crystal; symmetry; case; method; result
CHf₆N; P3̄1c; (21̄1̄2) face; DFT (r2SCAN); r2SCAN E_ads(H₂, molecular) -0.28 eV
wurtsalt N₂ZnZr; -; -; evGW0 from r2SCAN; smallest direct gap from eigenvalue self-consistent GW0 3.98 eV